DFT results

Q: What does r2SCAN meta-GGA give for the (-221) twin grain boundary in monoclinic HfO2 (remark: may depend on the cell's size)?
A: The r_min(Hf–Hf) is 3.28 Å, the shortest Hf-O distance is 1.93 Å and the r_min(O–O) is 2.38 Å.

Q: What does r2SCAN meta-GGA give for the (31-42) twin interface in hcp Hf (remark: may depend on the cell's size)?
A: The min. Hf-Hf interatomic distance, d_min is 2.77 Å.

Q: What does rev-vdW-DF2 give for tetragonal Hf3P (P4_2/n)?
A: The d_min(Hf-Hf) is 2.907 Å and the minimum Hf-P distance is 2.659 Å.

Q: What does r2SCAN meta-GGA give for the Σ3 (112)[1-10] symmetric tilt grain boundary in rock-salt HfN?
A: The min. Hf-Hf interatomic distance, d_min is 3.09 Å, the minimum Hf-N distance is 2.12 Å and the min. N-N interatomic distance, d_min is 3.02 Å.